Simulation summary

At the r²SCAN level, tetragonal tantalum nitride (I4$_1$md) (at T = 600 K) shows a frequency below which phonons contribute 50% of κ$_L$ in 100 nm grains of 170 1/cm and a frequency below which phonons contribute 90% of κ$_L$ in 100 nm grains of 225 1/cm.